Calculated properties

According to ωB97M-V//r²SCAN+rVV10, the reaction Mo(CO)6 → Mo(CO)5* + CO at a full inhibitor layer of butyltrihydroxysilane (bound by Si(nBu)(OH)3 + H* → SiC4H11O2* + H2O; 2.8 per nm²), less one molecule per cell, on a-SiO2 slab with 4.1 surface OH per nm² (1.45 nm² cell) (remark: not checked against measurements; an unconfirmed saddle; one patch of a glass that a learned potential made; the slab has a lower form) has a transition-state energy relative to the separated reactants of 0.47 eV, a reaction barrier from the adsorbed state of 1.33 eV and a transition-state destabilization by the inhibitor (positive if raised), inhibited minus uninhibited surface at their respective best sites of 0.25 eV.
According to optB88-vdW//r²SCAN+rVV10, the reaction [C2H3O2]* + AlMe2(OiPr) → Me* + [C2H3O2]AlMe(OiPr)* (AlMe2(OiPr) = isopropoxodimethylaluminium) at a full inhibitor layer of acetic acid (bound by AcOH → C2H3O2* + ½ H2; 7.6 per nm²), less one molecule per cell, on bare (0001) face of ruthenium (1.57 nm² cell) (remark: not checked against measurements) has a transition-state energy relative to the separated reactants of -0.53 eV, a reaction barrier from the adsorbed state of 0.41 eV and a reaction energy from the separated reactants to the adsorbed products of -1.81 eV.